Calculated properties

1. Nb₆CuGa [Pm3̄]: r2SCAN density of states at the Fermi level 1.25 per eV per atom
2. ZnGaSn₂ [P4/mmm]: r2SCAN electronic density of states N(E_F) with SO coupling 0.43 per eV per atom
3. Li(H2SO4)3(HSO4) [P1]: r2SCAN+rVV10 mean Bader atomic volume of lithium 3.1 Å3, mean Bader atomic volume of hydrogen 1.3 Å3, mean Bader atomic volume of sulfur 3.5 Å3, mean Bader atomic volume of oxygen 15.9 Å3
4. Cs3La2BiSe6 [C2/m]: HSE06 theoretical minimum direct energy gap 3.33 eV, theoretical E_g^SOC 2.66 eV, theoretical smallest same-k valence-to-conduction gap with SOC 2.69 eV